{"formula": "Nb6InAl", "sg": "Pm-3", "xc": "DFT-r2SCAN", "shear modulus μ [GPa]": 37, "modulus of elasticity [GPa]": 104}
{"formula": "Li₅Ga₂Al₂", "sg": "P-3m1", "case": "(0001) slab", "xc": "DFT-PBEsol", "surface energy σ [J/m^2]": 0.7}
{"formula": "K2CdZnP2", "sg": "Pmma", "xc": "DFT-HSE06", "calculated smallest valence-to-conduction band separation at the same k-point [eV]": 1.34}
{"formula": "Ti4SiN3", "sg": "R-3m", "xc": "DFT-r2SCAN", "shear modulus μ [GPa]": 149, "modulus of elasticity [GPa]": 368}
{"formula": "Fe₈Co₇Pd", "sg": "Pm-3m", "xc": "DFT-r2SCAN", "formation energy [eV/atom]": -0.2}
{"formula": "Th3P4-type Zr₃N₄", "case": "(310) slab", "xc": "DFT-r2SCAN", "remark": "may be polar", "surface energy σ [J/m^2]": 2.3}
{"formula": "Au₃Hg", "sg": "P-3m1", "xc": "DFT-r2SCAN", "RMS Fermi velocity v_F,rms [10⁵ m/s]": 12.94, "a-axis plasma energy ħω_p [eV]": 7.45, "plasma frequency ω_p along b [eV]": 7.45, "Drude plasma frequency for E ∥ c [eV]": 8.28}
{"formula": "LiGa₂Al₄SnAs₇", "sg": "R3m", "case": "temperature: 300", "xc": "DFT-HSE06", "BTE-predicted c-direction phonon thermal conductivity κ_ph at room temperature in HSE06 [W/m·K]": 2.45}
{"formula": "Nb2GeSi2As", "sg": "P4mm", "case": "spin-orbit: if heavy", "xc": "DFT-r2SCAN", "electrical resistivity due to phonon scattering at room temperature in the direction of highest conductivity (r²SCAN plus any spin-orbit coupling correction) [μΩ cm]": 18.07, "resistivity anisotropy ρ_max/ρ_min (r2SCAN, with any spin-orbit correction)": 3.52, "phonon contribution to the resistivity at 77 K from Ziman's formula with the r2SCAN functional and any spin-orbit coupling (SOC) correction [μΩ cm]": 2.50, "(1/ρ)(dρ/dT) of the phonon-limited resistivity at room temperature in r2SCAN with any SOC correction [% per K]": 0.394, "Drude relaxation time at room temperature (r2SCAN, with any spin-orbit correction) [fs]": 19.4, "r2SCAN plasma energy including any spin-orbit correction [eV]": 3.26}
{"formula": "Pt16Sn16S15", "sg": "R3", "xc": "DFT-r2SCAN", "cell volume per atom [Å³ per atom]": 20}
{"formula": "Nb₂MoO₈", "sg": "Cm", "xc": "DD-r2SCANH with spin-orbit coupling", "calculated band gap [eV]": 3.1}
{"formula": "YZrN₂", "sg": "P6₃/mmc", "xc": "r2SCAN+rVV10", "mass density [g/cm³]": 6.59, "energy relative to the most stable decomposition products [meV/atom]": 88, "energy of cohesion [eV/atom]": 6.95, "D(E_F) [per eV per atom]": 0.29}